DFT results

crystal, space group, case, theory, remark, energy of substitution [eV]
CaNiO3, #167, "Y(Ca) center, 1-in-8 replacement", r2SCAN+rVV10+SOC, -, -3.96
CaRuRhC2, #119, "Pd(Ru) center, 1-in-5 replacement", r2SCAN-L, doubtful: it includes the strain energy of another functional's geometry, 0.64
BaCu2Si, R-3m, "Li substituting for Cu, 1 in 16", r2SCAN+rVV10, -, 0.01
MoI3, #59, "Se(I) center (site 2 of 4), 1-in-24 replacement", HSE06 hybrid DFT, doubtful: it includes the strain energy of another functional's geometry, 0.68
In2Ga2P3As, #6, "Ge(In) center (site 1 of 4), 1-in-8 replacement", GGA-PBEsol, -, 0.97
SrPt2ZnIn, I-4m2, "Cu substituting for Zn, 1 in 5", vdW-DF3-opt1, doubtful: it includes the strain energy of another functional's geometry, 0.61
MgCu2O3, Pmmn, "F substituting for O (4-fold site), 1 in 24", r2SCAN+rVV10, -, -0.70
NbS, #164, "Zr(Nb) center, 1-in-18 replacement", GGA-PBEsol, -, -1.21
K2CuVS4, #70, "Cl(S) center, 1-in-16 replacement", PET-OMat-S (machine-learned potential), -, -0.53
HgZn2S2Se, P3m1, "Au substituting for Hg, 1 in 4", r2SCAN+D3(BJ)-ATM, -, 1.17
L12 UAl3, -, "Sn(Al) center, 1-in-24 replacement", GGA-PBEsol, not the ground state, -0.18
Al7N4P3, Cm, "Se substituting for P (site 3 of 3), 1 in 6", r2SCAN meta-GGA, -, 0.54
Pu3Si2, #127, "Ga(Si) center, 1-in-12 replacement", r2SCAN meta-GGA, doubtful: it includes the strain energy of another functional's geometry, 0.27
LaCuHf2N4, #63, "P(N) center (next to 4 Hf), 1-in-16 replacement", r2SCAN meta-GGA, doubtful: two programs disagree under PBEsol, 1.82
ZrPtIn5, #123, "Cu(Pt) center, 1-in-4 replacement", HSE06 hybrid DFT, doubtful: it includes the strain energy of another functional's geometry, 1.94
Ta3Al2C, #213, "P(C) center, 1-in-4 replacement", mBEEF, doubtful, 0.77
Ga5Al3Sb8, #8, "Sn(Sb) center (site 2 of 8), 1-in-24 replacement", r2SCAN+D3(BJ)-ATM, doubtful, 0.77
CaRu2P2, #139, "Mg(Ca) center, 1-in-5 replacement", r2SCAN meta-GGA, -, 1.64
HfTi5N4, #2, "O(N) center (next to 1 Hf and 5 Ti), 1-in-12 replacement", HSE06 hybrid DFT, -, -0.98
Chevrel-phase Mo3Te4, -, "Au(Mo) center, 1-in-12 replacement", optB88-vdW, doubtful: it includes the strain energy of another functional's geometry, 1.04
In8PAs6Sb, #42, "Al(In) center (next to 2 As, 1 P and 1 Sb), 1-in-16 replacement", GGA-PBEsol, -, -0.39
Hf2ZrSnSe8, #156, "Bi(Sn) center, 1-in-4 replacement", mBEEF, doubtful: it includes the strain energy of another functional's geometry, 1.09
chalcopyrite ZnSnAs2, #122, "Cd(Zn) center, 1-in-8 replacement", r2SCAN+D3(BJ), -, 0.37
Ni2SiO4, #227, "Te(Ni) center, 1-in-8 replacement", r2SCAN+rVV10, -, 5.16
Zn2In3, #194, "Hg(In) center (10-fold site), 1-in-18 replacement", mBEEF, doubtful: it includes the strain energy of another functional's geometry, 0.18
Si, Ia-3, "Co substituting for Si, 1 in 64", GGA-PBEsol, doubtful, 0.16
fcc Rh, -, "Co(Rh) center, 1-in-27 replacement", r2SCAN+rVV10, -, 0.26
2H-WTe2, #194, "Zn(W) center, 1-in-8 replacement", GGA-PBEsol, doubtful: it includes the strain energy of another functional's geometry, 2.06
Ga7AlP3As5, Cm, "Bi substituting for As (site 4 of 5), 1 in 10", TM, doubtful: it includes the strain energy of another functional's geometry, 1.44
InAl3PAs3, #25, "Zn(In) center, 1-in-4 replacement", vdW-DF-C09, doubtful: it includes the strain energy of another functional's geometry, 0.59
MgCd3Se3Te, #156, "Cl(Se) center (site 3 of 3), 1-in-12 replacement", r2SCAN meta-GGA, -, 0.71
MgHg2Te3, Imm2, "Ga substituting for Mg, 1 in 5", PET-OMAD-S (machine-learned potential), -, 1.06